Crystal, Symmetry, Case, Method, Theoretical largest energy gap near the Fermi level [eV], Theoretical occupied-unoccupied gap [eV], net μ_spin per cell [μ_B], Largest single-site spin moment (m_max) [μ_B]
BaCu2O2, I41/amd, "P_O center, substitution level 1/12", HSE06 hybrid DFT, 1.151, 0.908, 1, 0.273